With r2SCAN shifted to the HSE06 gap, we obtain for NpKN₂ (C2/m) a principal index of refraction at λ = 589 nm with vibration direction 31° from c of 2.03, a refractive index at 589 nm for light polarized along b of 2.29 and a n(589 nm) at 19° from the a axis of 2.73.
Calculations on MnCaCsCl₆ (C2) with r2SCAN+U+rVV10 shifted to the HSE06 gap yield a n(589 nm) at 39° from the a axis of 1.57, a principal index of refraction at λ = 589 nm with vibration direction 42° from c of 1.78 and a refractive index at 589 nm for light polarized along b of 1.80.
With r2SCAN+rVV10 shifted to the HSE06 gap, we obtain for aluminum thiophosphate (C2/m) a refractive index (589 nm, nearly ⊥ ab plane) of 2.31, a refractive index at 589 nm for light polarized along b of 2.51 and a n(589 nm) at 7° from the a axis of 2.61.
With r2SCAN shifted to the HSE06 gap, we obtain for EuK₃Ge₂O₇ (P6₃/mmc) an ordinary index n_o at 589 nm (E ⊥ c) of 1.60 and a c-axis refractive index at 589 nm of 1.61.
Calculations on C₈H₁₆O₄ (I4) with r2SCAN+rVV10 shifted to the HSE06 gap yield an ordinary index n_o at 589 nm (E ⊥ c) of 1.58 and a c-axis refractive index at 589 nm of 1.56.
Calculations on ZrKS₂F (P2₁/m) with r2SCAN shifted to the HSE06 gap yield a n (λ = 589 nm, E nearly ⊥ bc) of 2.03, a principal index of refraction at λ = 589 nm with vibration direction 8° from c of 2.31 and a refractive index at 589 nm for light polarized along b of 2.69.
With r2SCAN+rVV10 shifted to the HSE06 gap, we obtain for Pu₂BiRb₃Se₆ (C2/m) a refractive index along c* at a wavelength of 589 nm of 2.26, a real part of the refractive index for E ∥ a at 589 nm of 2.46 and a refractive index at 589 nm for light polarized along b of 2.49.
With r2SCAN+U shifted to the HSE06 gap, we obtain for CrAlMnO₄ spinel (Imma) a real part of the refractive index for E ∥ a at 589 nm of 1.98, a refractive index at 589 nm for light polarized along b of 2.02 and a c-axis refractive index at 589 nm of 2.00.
With r2SCAN+rVV10 shifted to the HSE06 gap, we obtain for InMgRbBr₆ (P3̄1c) an ordinary index n_o at 589 nm (E ⊥ c) of 1.83 and a c-axis refractive index at 589 nm of 1.80.
Calculations on MnNaBrF₂ (P2₁/m) with r2SCAN+U shifted to the HSE06 gap yield a refractive index at 589 nm for light polarized along b of 1.65, a principal index of refraction at λ = 589 nm with vibration direction 51° from c of 1.66 and a n(589 nm) at 37° from the a axis of 1.70.
With r2SCAN shifted to the HSE06 gap, we obtain for Zr₂CaSrO₆ (Cmmm) a real part of the refractive index for E ∥ a at 589 nm of 2.02, a refractive index at 589 nm for light polarized along b of 2.01 and a c-axis refractive index at 589 nm of 2.03.
Calculations on C₆H₁₅Cl₂N (P1̄) with r2SCAN+rVV10 shifted to the HSE06 gap yield a refractive index at 589 nm in a direction 11° from the b axis of 1.59, a n(589 nm) at 26° from the a axis of 1.60 and a principal index of refraction at λ = 589 nm with vibration direction 45° from c of 1.65.
With r2SCAN+rVV10 shifted to the HSE06 gap, we obtain for C₁₈H₂₀CuN₄O₆ (P1̄) a refractive index at 589 nm in a direction 31° from the b axis of 1.56, a principal index of refraction at λ = 589 nm with vibration direction 32° from c of 1.76 and a n(589 nm) at 45° from the a axis of 2.00.
With r2SCAN shifted to the HSE06 gap, we obtain for ZnPuO4 (Pnc2) a real part of the refractive index for E ∥ a at 589 nm of 2.44, a refractive index at 589 nm for light polarized along b of 2.51 and a c-axis refractive index at 589 nm of 2.54.
With r2SCAN+rVV10 shifted to the HSE06 gap, we obtain for Na3Dy3SnSe8 (R-3m) an ordinary index n_o at 589 nm (E ⊥ c) of 2.85 and a c-axis refractive index at 589 nm of 2.45.
Calculations on SrCrSnP₃O₁₂ (R3̄) with r2SCAN+U shifted to the HSE06 gap yield an ordinary index n_o at 589 nm (E ⊥ c) of 1.68 and a c-axis refractive index at 589 nm of 1.70.
With r2SCAN+rVV10 shifted to the HSE06 gap, we obtain for NH₄SbO₂ (P2₁/c) a principal index of refraction at λ = 589 nm with vibration direction 31° from c of 1.85, a n(589 nm) at 28° from the a axis of 1.99 and a refractive index at 589 nm for light polarized along b of 2.00.
Calculations on AuPdF₅ (C2/c) with r2SCAN shifted to the HSE06 gap yield a n(589 nm) at 4° from the a axis of 2.17, a refractive index at 589 nm for light polarized along b of 4.39 and a refractive index (589 nm, nearly ⊥ ab plane) of 5.84.
With r2SCAN shifted to the HSE06 gap, we obtain for Pr₄O₃Br₄ (Pmm2) a real part of the refractive index for E ∥ a at 589 nm of 2.96, a refractive index at 589 nm for light polarized along b of 2.70 and a c-axis refractive index at 589 nm of 2.47.
With r2SCAN+rVV10 shifted to the HSE06 gap, we obtain for AgTlLiCl₃ (P2₁/m) a principal index of refraction at λ = 589 nm with vibration direction 49° from c of 2.01, a refractive index at 589 nm for light polarized along b of 2.01 and a n(589 nm) at 28° from the a axis of 2.06.
With r2SCAN shifted to the HSE06 gap, we obtain for V₂NaAsO₈ (C2/m) a n(589 nm) at 11° from the a axis of 1.97, a refractive index at 589 nm for light polarized along b of 1.98 and a principal index of refraction at λ = 589 nm with vibration direction 10° from c of 2.09.
Calculations on IrCrAlO₆ (P4₂nm) with r2SCAN+U shifted to the HSE06 gap yield an ordinary index n_o at 589 nm (E ⊥ c) of 1.17 and a c-axis refractive index at 589 nm of 1.87.
Calculations on K3TbY2S6 (C2/m) with r2SCAN+rVV10 shifted to the HSE06 gap yield a refractive index along c* at a wavelength of 589 nm of 2.16, a refractive index at 589 nm for light polarized along b of 2.28 and a real part of the refractive index for E ∥ a at 589 nm of 2.28.
Calculations on InHgSeI (P3m1) with r2SCAN+rVV10 shifted to the HSE06 gap yield an ordinary index n_o at 589 nm (E ⊥ c) of 2.85 and a c-axis refractive index at 589 nm of 3.26.
With r2SCAN shifted to the HSE06 gap, we obtain for Hf₂Ba₅N₆ (P1̄) a principal index of refraction at λ = 589 nm with vibration direction 48° from c of 2.59, a refractive index at 589 nm in a direction 8° from the b axis of 2.64 and a n(589 nm) at 37° from the a axis of 2.70.
With r2SCAN shifted to the HSE06 gap, we obtain for Gd₆TeO₁₂ (R3̄) an ordinary index n_o at 589 nm (E ⊥ c) of 2.01 and a c-axis refractive index at 589 nm of 1.99.
Calculations on C2H6CsF2Ga (C2/c) with r2SCAN+rVV10 shifted to the HSE06 gap yield a n(589 nm) at 32° from the a axis of 1.53, a refractive index at 589 nm for light polarized along b of 1.54 and a principal index of refraction at λ = 589 nm with vibration direction 54° from c of 1.58.
With r2SCAN shifted to the HSE06 gap, we obtain for Pd₃Nb₂S₈ (Pbam) a real part of the refractive index for E ∥ a at 589 nm of 3.95, a refractive index at 589 nm for light polarized along b of 3.69 and a c-axis refractive index at 589 nm of 4.34.
Calculations on In₂CdBr₄ (Pbam) with r2SCAN+rVV10 shifted to the HSE06 gap yield a real part of the refractive index for E ∥ a at 589 nm of 2.43, a refractive index at 589 nm for light polarized along b of 2.34 and a c-axis refractive index at 589 nm of 2.44.
Calculations on C₁₁H₁₁BrN₂O₂ (P2₁) with r2SCAN+rVV10 shifted to the HSE06 gap yield a n(589 nm) at 47° from the a axis of 1.65, a refractive index at 589 nm for light polarized along b of 1.94 and a principal index of refraction at λ = 589 nm with vibration direction 29° from c of 2.40.
With r2SCAN+U+rVV10 shifted to the HSE06 gap, we obtain for VInCaCl₆ (P312) an ordinary index n_o at 589 nm (E ⊥ c) of 1.87 and a c-axis refractive index at 589 nm of 2.05.
Calculations on CsAtO₃ (R3m) with r2SCAN shifted to the HSE06 gap+SOC yield an ordinary index n_o at 589 nm (E ⊥ c) of 2.42 and a c-axis refractive index at 589 nm of 2.07.